First-principles data

## Zr<sub>3</sub>Ge<sub>2</sub> (zirconium germanide) in P4/mbm, (201)-oriented surface
r2SCAN results
work function: 4.01 eV

## Nd2CF2 in P-3m1
rev-vdW-DF2 results
formation energy: -2.38 eV/atom

## defect spinel Zn<sub>2</sub>Ti<sub>3</sub>O<sub>8</sub>
r²SCAN+U results
bulk modulus: 140 GPa

## TlHfTe2 in R-3m, (0001) surface
r²SCAN+rVV10 results
work function: 2.85 eV

## Y<sub>4</sub>ZrN<sub>5</sub> (yttrium zirconium nitride) in I4/m
linear response in r²SCAN results
electron-phonon coupling λ in r2SCAN: 0.35

## Ca<sub>2</sub>Rh<sub>12</sub>Sb<sub>7</sub> (calcium rhodium antimonide) in P-6
r2SCAN results
ratio of the second-greatest to the greatest of the three principal plasma energies: 0.83
share of sunlight that a flat surface absorbs: 45 %
transmittance of daylight through a film 10 nm thick: 25 %
plasmonic quality −ε1/ε2 at 633 nm: 0.02
reflectance at 633 nm: 55 %
contrast of the reflectance between polarisations at 633 nm: 5 points

## K-Pt-In compound KPtIn<sub>6</sub> in P4/mmm
r2SCAN results
density: 7.23 g/cm³
energy above competing phases: 24 meV/atom
cohesive energy: 2.98 eV/atom
states at Fermi level: 0.33 per eV per atom

## Hf-Mo-Zn compound Hf<sub>3</sub>MoZn<sub>2</sub> in Cmmm
r2SCAN results
plasma energy in r2SCAN: 2.76 eV
resistivity at 300 K of a square wire 8 nm wide in r2SCAN: 74.8 μΩ cm
phonon-limited resistivity at 77 K by Ziman's formula in r2SCAN: 14.03 μΩ cm
Drude lifetime of the electrons at 300 K in r2SCAN: 8.0 fs
rise of the phonon-limited resistivity with temperature at 300 K: 0.354 % per K
ratio of the highest to the lowest resistivity by direction in r2SCAN: 1.96

## Nb-Mo compound Nb<sub>3</sub>Mo in Fm-3m
r2SCAN results
shear modulus: 28 GPa
Young's modulus: 79 GPa

## Pd-Cu compound Pd<sub>4</sub>Cu in I4/mmm, start: r²SCAN
G₀W₀@r²SCAN results
lifetime of electrons at 2 eV by G0W0: 7.9 fs
inelastic mean free path of electrons at 2 eV by G0W0: 9.2 nm
lifetime of holes at 2 eV by G0W0: 1.7 fs
inelastic mean free path of holes at 2 eV by G0W0: 0.5 nm
inelastic mean free path of electrons at 5 eV by G0W0: 2.9 nm

## CdInSbTe in R3m, temperature: 300
Boltzmann equation in the hybrid HSE06 results
mean lattice thermal conductivity at 300 K by the Boltzmann equation in HSE06: 6.58 W/(m K)
lattice thermal conductivity in its worst direction at 300 K by the Boltzmann equation in HSE06: 6.24 W/(m K)
ratio of the best direction's lattice thermal conductivity to the worst's at 300 K by the Boltzmann equation in HSE06: 1.08
mean width of the phonons, as a share of their frequency, at 300 K by the Boltzmann equation in HSE06: 1.39 %
share of the lattice thermal conductivity that is tunnelling between modes at 300 K by the Boltzmann equation in HSE06: 0.76 %

## BaSn<sub>2</sub>P<sub>2</sub> (barium tin phosphide) in R-3m
r2SCAN results
density: 5.20 g/cm³
energy above competing phases: 25 meV/atom
cohesive energy: 3.65 eV/atom